Nb2HfSi6 (C222), on the lattice of Nb2VSi6 by r2SCAN → density of states within about 0.2 eV of the Fermi energy 0.204 states/eV per atom
PtNi3Si4 (No. 6), -0.75% (001) biaxial strain by AM05 → density of states within about 0.2 eV of the Fermi energy 0.290 states/eV per atom
Mn6Co2CN (No. 123) by revPBE → density of states within about 0.2 eV of the Fermi energy 0.875 states/eV per atom, spin polarization near EF -44.54 %, maximum atom-resolved spin moment 2.617 μ_B
LuNbSe6 (No. 6), at p = 3 GPa by PBE+D3(BJ) → density of states within about 0.2 eV of the Fermi energy 0.247 states/eV per atom
AlGa4 (P4/nbm), on the lattice of InGa4 by PBEsol → density of states within about 0.2 eV of the Fermi energy 0.412 states/eV per atom
Ni2NBr (No. 187), at p = 10 GPa by PBEsol → density of states within about 0.2 eV of the Fermi energy 1.008 states/eV per atom, average electron speed at the Fermi level 2.286 10⁵ m/s, spin polarization near EF 2.92 %, maximum atom-resolved spin moment 0.100 μ_B
NiCuIn (P3m1) by PBEsol → density of states within about 0.2 eV of the Fermi energy 0.482 states/eV per atom, average electron speed at the Fermi level 5.849 10⁵ m/s
Ti6PtPd (No. 123) by RPBE → density of states within about 0.2 eV of the Fermi energy 1.715 states/eV per atom
PtAl7 (No. 166) by PBE → density of states within about 0.2 eV of the Fermi energy 0.366 states/eV per atom
SrAg2ZrSn2 (No. 160), (0001) in-plane biaxial strain of +1.6%, no out-of-plane cell relaxation by TPSS → density of states within about 0.2 eV of the Fermi energy 0.219 states/eV per atom
TiPtSe4 (No. 10), in the unit cell of TiPtS4 by r2SCAN (remark: doubtful) → density of states within about 0.2 eV of the Fermi energy 0.192 states/eV per atom
NbWCN (No. 156) by PBE → density of states within about 0.2 eV of the Fermi energy 0.139 states/eV per atom
Lu4IrCuZn2 (No. 166) by optB88-vdW (remark: doubtful) → density of states within about 0.2 eV of the Fermi energy 0.440 states/eV per atom
CoPt (No. 221) by RPBE → density of states within about 0.2 eV of the Fermi energy 1.622 states/eV per atom, spin polarization near EF -87.75 %, maximum atom-resolved spin moment 2.020 μ_B [measured: CoPt (CuAuI type, P4/mmm): ordered moment 1.6 μB (for Co, ordered)]
TaCo2 (No. 227), -0.5% (111) biaxial strain by PBEsol → density of states within about 0.2 eV of the Fermi energy 1.351 states/eV per atom, spin polarization near EF -18.44 %, maximum atom-resolved spin moment 0.343 μ_B, strain energy per atom 1.346 meV per atom
hcp Ag by revPBE+D3(BJ) → density of states within about 0.2 eV of the Fermi energy 0.276 states/eV per atom, average electron speed at the Fermi level 13.50 10⁵ m/s
Cu4S2SeTe (No. 156) by AM05 → density of states within about 0.2 eV of the Fermi energy 0.702 states/eV per atom
Ag3In (No. 139), at p = 6 GPa by LDA → density of states within about 0.2 eV of the Fermi energy 0.282 states/eV per atom, average electron speed at the Fermi level 12.75 10⁵ m/s
PtSi2C2Sn (No. 44), -1% uniaxial strain parallel to [100] by PBE (remark: doubtful) → density of states within about 0.2 eV of the Fermi energy 0.144 states/eV per atom
rhombohedral Bi (R-3m), -1.5% uniaxial strain along [1-100] by PBEsol (remark: doubtful) → density of states within about 0.2 eV of the Fermi energy 0.078 states/eV per atom
Ag2NiSn (Pm), +0.75% biaxial strain in the (001) plane by PBEsol → density of states within about 0.2 eV of the Fermi energy 0.431 states/eV per atom, strain energy per atom 0.708 meV per atom, average in-plane normal stress (+ tensile, − compressive) 1.004 GPa
Ga (Fm-3m) by r2SCAN → density of states within about 0.2 eV of the Fermi energy 0.374 states/eV per atom, relative energy vs. the Cmce polymorph 134.2 meV per atom
NbZrO4 (No. 123), +3.6% uniaxial strain parallel to [110] by LDA → density of states within about 0.2 eV of the Fermi energy 0.687 states/eV per atom
Ba2FeVO6 (No. 25), -4.5% (100) biaxial strain by r2SCAN → density of states within about 0.2 eV of the Fermi energy 0.194 states/eV per atom, spin polarization near EF -17.84 %, maximum atom-resolved spin moment 3.403 μ_B